DFT results

Compound, Space group, Theory, Result
Co2MnGe, "Cmcm, orthorhombic", DFT (r2SCAN), crystallographic density Dx 8.78 g/cm³; formation energy with respect to competing phases 53 meV/atom; E_coh 4.34 eV per atom; DOS at EF 0.36 per eV per atom
RbK6Li5Ba5Zn6GeF36, "Cm, monoclinic", DFT (r2SCAN), crystallographic density Dx 4.48 g/cm³; E_coh 4.33 eV per atom